| Crystal | Symmetry | System | Theory | Remark | Result |
|---|---|---|---|---|---|
| CoNi3Cu2 | P4mm | (110) surface, 5.2 Å film | r2SCAN+rVV10 | doubtful | density of states N(E) averaged over approximately EF ± 0.2 eV 0.774 states/eV per atom; spin polarization ratio near the Fermi energy -72.81 % |
| Mg2Y3Au3Zn | Amm2 | (010) surface, 6.5 Å film | r2SCAN meta-GGA | - | density of states N(E) averaged over approximately EF ± 0.2 eV 0.906 states/eV per atom |
| FePd3Cu | Cmcm | (001) surface, 7.7 Å film | GGA-PBEsol | - | density of states N(E) averaged over approximately EF ± 0.2 eV 0.774 states/eV per atom; spin polarization ratio near the Fermi energy -58.25 %; maximum local spin moment 3.332 μB |
| C2OZr6 | Pnnm, orthorhombic | (010) face, 11.3-Å-thick slab | SCAN+rVV10 | - | density of states N(E) averaged over approximately EF ± 0.2 eV 0.792 states/eV per atom |
| orthorhombic Pt3Si | - | (100) face, 8.3-Å-thick slab | HSEsol | - | density of states N(E) averaged over approximately EF ± 0.2 eV 0.297 states/eV per atom |
| AlRu3Ta4 | P4/mmm, tetragonal | - | HSE06 hybrid DFT | - | density of states N(E) averaged over approximately EF ± 0.2 eV 0.685 states/eV per atom |
| Ga2Mn2Si | P-3m1, trigonal | - | rMS-RPBEl | - | density of states N(E) averaged over approximately EF ± 0.2 eV 0.485 states/eV per atom; spin polarization ratio near the Fermi energy -10.96 %; maximum local spin moment 2.300 μB |
| YPtP | P-6m2 | (11-20) surface, 10.2 Å film | WC | - | density of states N(E) averaged over approximately EF ± 0.2 eV 0.348 states/eV per atom |
| CuClI | P-1 | - | HSE06 hybrid DFT | - | density of states N(E) averaged over approximately EF ± 0.2 eV 0.401 states/eV per atom |
| La2Pd2Sn | - | (100) slab, around 12 Å in thickness, indices relative to the ordered structure's axes, outermost La exchanged for Y | HSE06 hybrid DFT | - | density of states N(E) averaged over approximately EF ± 0.2 eV 0.393 states/eV per atom |
| PdTl2 | I4/mcm, tetragonal | - | GGA-PBEsol | - | density of states N(E) averaged over approximately EF ± 0.2 eV 0.417 states/eV per atom |
| MoSi2 | Pnma, orthorhombic | (001) face, 16.7-Å-thick slab | r2SCAN meta-GGA | - | density of states N(E) averaged over approximately EF ± 0.2 eV 0.163 states/eV per atom |
| Ag3BaY2 | P4/mmm, tetragonal | (110) face, 10.5-Å-thick slab | HSE06 hybrid DFT | - | density of states N(E) averaged over approximately EF ± 0.2 eV 0.667 states/eV per atom |
| Ba6FO5 | C2/m, monoclinic | (010) face, 11.6-Å-thick slab | HSE06 hybrid DFT | - | density of states N(E) averaged over approximately EF ± 0.2 eV 0.228 states/eV per atom |
| AgIrLa2 | R-3m, rhombohedral | (11-20) face, 8.4-Å-thick slab | SG4 | - | density of states N(E) averaged over approximately EF ± 0.2 eV 0.537 states/eV per atom |
| CoGaPtTi | I-4m2, tetragonal | - | DFT-LDA | - | density of states N(E) averaged over approximately EF ± 0.2 eV 0.547 states/eV per atom; average Fermi velocity 2.039 10⁵ m/s |
| C2Ge5Si3 | Imm2, orthorhombic | - | DFT-LDA | - | density of states N(E) averaged over approximately EF ± 0.2 eV 0.091 states/eV per atom |
| Ga5HfMg2 | I4/mmm, tetragonal | (100) face, 10.0-Å-thick slab | r2SCAN+SOC | - | density of states N(E) averaged over approximately EF ± 0.2 eV 0.410 states/eV per atom |
| AlCu | - | (010) film, about 8 Å thick (on the ordered crystal's own axes), with Sn for the outermost Al | optB86b-vdW | - | density of states N(E) averaged over approximately EF ± 0.2 eV 0.298 states/eV per atom |
| CaGaRhY | Amm2, orthorhombic | (010) face, 4.0-Å-thick slab | BEEF-vdW | - | density of states N(E) averaged over approximately EF ± 0.2 eV 0.735 states/eV per atom |
| NaCl-type AsSn | - | (110) face, 12.1-Å-thick slab | r2SCAN meta-GGA | doubtful | density of states N(E) averaged over approximately EF ± 0.2 eV 0.385 states/eV per atom |
| IrSiSr | P4/nmm, tetragonal | (100) face, 8.2-Å-thick slab | GGA-PBEsol | - | density of states N(E) averaged over approximately EF ± 0.2 eV 0.560 states/eV per atom |
| CrV3 | P4/mmm, tetragonal | (110) face, 6.2-Å-thick slab | HSE06 hybrid DFT | - | density of states N(E) averaged over approximately EF ± 0.2 eV 0.984 states/eV per atom |
| FPRuSr | P4/nmm, tetragonal | (100) face, 6.0-Å-thick slab | r2SCAN+SOC | - | density of states N(E) averaged over approximately EF ± 0.2 eV 0.387 states/eV per atom |